Calculated properties

formula & symmetry & theory & v$_L$ (polycrystal) [km/s] & polycrystalline shear wave velocity v$_s$ [km/s] & θ$_D$ from the elastic constants C$_{ij}$ [K] & measured \\
\hline
Sn$_2$TiO$_6$ & P4$_2$/mnm, #136 & r2SCAN+U+rVV10, from the elastic constants & 7.68 & 4.12 & 594 & - \\
scheelite-type NaTcO4 & I41/a & r2SCAN, from the elastic constants & 3.81 & 2.09 & 290 & - \\
RuSi$_4$P$_4$ & P1, #1 & r2SCAN, from the elastic constants & 8.33 & 5.10 & 648 & - \\
CdAs2 & I4122 & r2SCAN+rVV10, from the elastic constants & 3.63 & 1.94 & 216 & - \\
AlTaO4 & Pbcn & r2SCAN, from the elastic constants & 7.76 & 4.36 & 667 & - \\
zircon-type VTmO$_4$ & - & r2SCAN+U, from the elastic constants & 6.14 & 3.10 & 431 & - \\
SnMgO$_3$ & R3c, #161 & r2SCAN, from the elastic constants & 7.34 & 4.16 & 618 & - \\
rutile GeO$_2$ & - & r2SCAN, from the elastic constants & 8.50 & 4.89 & 755 & longitudinal speed of sound 8.56 km/s (rutile, 293 K, Hill average of single-crystal elastic constants, ultrasonic pulse), transverse speed of sound 4.9 km/s (rutile, 298 K), Debye temperature 870 K (tetragonal) \\